{"compound": "model of the nitrided SiO2–4H-SiC(11-20) interface", "system": "mean line of the regular Si atoms inside the 4H-SiC in a stack", "method": "PBEsol on HSE06 geometries", "remark": "one small model of the interface; the frozen core made Si's shifts 12% too large in test molecules", "atom-to-atom standard deviation σ of the Si 2p chemical shift (initial state) [eV]": 0.07}
{"compound": "SiO2 film on the Si(111) substrate", "system": "mean line of the regular Si atoms inside the Si in a stack", "method": "PBEsol on HSE06 geometries", "remark": "one small model of the interface; the frozen core made Si's shifts 12% too large in test molecules", "atom-to-atom standard deviation σ of the Si 2p chemical shift (initial state) [eV]": 0.06}